* rhombohedral MnZnBi2O6 in R3: r2SCAN+U net spin moment 0.0 μB per atom
* cubic ZnCo2Nb in Fm-3m: r²SCAN net spin moment 0.0 μB per atom
* monoclinic PaBaLiSe3 in P21/m: r2SCAN+rVV10 net spin moment 0.3 μB per atom
* rhombohedral AuY8Sb3Te4 in R-3m: r2SCAN+rVV10 net spin moment 0.1 μB per atom
* monoclinic RuNa2Br6 in P21/c: r2SCAN+rVV10 net spin moment 0.0 μB per atom
* orthorhombic CrRb2BrCl3 in Aea2: r2SCAN+U+rVV10 net spin moment 0.6 μB per atom
* RbNiIrCl6 in P312: r2SCAN+U+rVV10 net spin moment 0.2 μB per atom
* hexagonal MnZr5As3 in P63/mcm: r²SCAN net spin moment 0.2 μB per atom
* hexagonal Ir3Ni in P-6m2: r²SCAN net spin moment 0.0 μB per atom
* trigonal RhAgLiCl6 in P-31c: r²SCAN net spin moment 0.1 μB per atom
* trigonal MnKRbCl6 in P312: r2SCAN+U+rVV10 net spin moment 0.3 μB per atom
* orthorhombic Ga9Rh3Eu2 in Cmcm: r²SCAN net spin moment 0.0 μB per atom
* orthorhombic V2RuPaO8 in Cmmm: r2SCAN+U net spin moment 0.0 μB per atom
* Ti2Mn3Sb2 in R3m: r²SCAN net spin moment 1.0 μB per atom
* trigonal Mn3Na6Cl14 in P3: r2SCAN+U+rVV10 net spin moment 0.6 μB per atom
* orthorhombic Mn3Cs2S4 in Ibam: r2SCAN+rVV10 net spin moment 0.0 μB per atom